* W(CO)6 adsorbate on a bare m-HfO2(-111) slab, intact molecule, surface coverage 0.76 nm^-2: r²SCAN+rVV10 length of the shortest adsorbate-to-surface O-Hf bond 2.17 Å, length of the shortest adsorbate-to-surface C-O bond 1.33 Å, largest change in tungsten-carbon bond length on adsorption 0.150 Å, largest change in carbon-oxygen bond length on adsorption 0.131 Å